Calculated properties

TaNbC (P3m1) | DFT-PBE | DOS near EF (about ±0.2 eV): 0.296 states/eV per atom | mean magnitude of the group velocity on the Fermi surface: 3.496 10⁵ m/s
Nb2Si (P-3m1) | DFT-PBE | volume per atom: 17.9 Å3/atom
CdPbS2 (P-4m2) | PBE0 | calculated direct band gap: 2.565 eV
Cs2AgInCl6 double perovskite | DFT-r2SCAN | calculated direct band gap: 1.561 eV
RuSi3O8 (Immm) | DFT-PBEsol (remark: not the ground state) | formation enthalpy: -2.31 eV/atom
NiAs-type IrSn, -0.8% biaxial strain in the (0001) plane | optB88-vdW | DOS near EF (about ±0.2 eV): 0.423 states/eV per atom | mean magnitude of the group velocity on the Fermi surface: 7.457 10⁵ m/s | energy difference ΔE with respect to the unstrained lattice: 1.522 meV atom⁻¹ | average in-plane normal stress (+ tensile, − compressive): -1.604 GPa
B1 ZrC | DFT-PBEsol (remark: without LO-TO splitting) | ω_max(Γ): 442 1/cm; vs experiment: zone-centre TO phonon 434 cm⁻¹ (zone-centre optical mode, TO and LO not distinguished)
zincblende ZnTe, at 3 GPa | DFT (LDA) | calculated direct band gap: 1.579 eV; vs experiment: ZnTe (F-43m) at ambient pressure: band gap 2.26 eV (298 K)